Calculations on polar orthorhombic (Pca21) Hf0.5Zr0.5O2 with Sr on 6.25% of the cation sites and W on 6.25% of the cation sites (stress-free, one quasi-random Hf14Zr14Sr2W2O64 cell, uniform polarization reversal through the tetragonal structure) with LDA (remark: not checked against measurements) yield an energy barrier to polarisation reversal, ΔEb of 27.9 meV per formula unit, an energy of the polarization-reversed state with respect to the starting state, for a fixed dopant arrangement of -12.2 meV per formula unit and a half the switched polarization along c of 54.1 μC/cm2.

Calculations on wurtzite GaN with 4.17% Ca and 4.17% Ge on the cation sublattice (0 GPa, one Ga44Ca2Ge2N48 quasirandom supercell, lowest of the unconstrained ferroelectric switching paths found, 48 formula units) with LDA (remark: not checked against measurements) yield an energy barrier to polarisation reversal, ΔEb of 111.7 meV per formula unit.

Calculations on Sr-doped polar orthorhombic HfO2 (Pca2₁) with Sr on 6.25% of cation sites and charge-compensating vacancies on 3.12% of O sites ((111) film, +2% biaxial strain, Hf30Sr2O62 SQS cell, homogeneous polarization switching via Pbcm with O crossing the cation planes) with PBEsol (remark: not checked against measurements; the polar phase is strongly distorted) yield an energy barrier to polarisation reversal, ΔEb of 153.7 meV per formula unit, an energy of the polarization-reversed state with respect to the starting state, for a fixed dopant arrangement of 4.6 meV per formula unit and a half the switched polarization along c of 72.1 μC/cm2.

With r²SCAN, we obtain for Pca2₁ HfO2 with Sc on 3.12% and V on 3.12% of the cation sites (zero stress, single Hf30ScVO64 SQS, homogeneous polarization switching via the tetragonal phase) (remark: not checked against measurements) an energy barrier to polarisation reversal, ΔEb of 61.0 meV per formula unit, an energy of the polarization-reversed state with respect to the starting state, for a fixed dopant arrangement of -1.2 meV per formula unit and a half the switched polarization along c of 47.7 μC/cm2.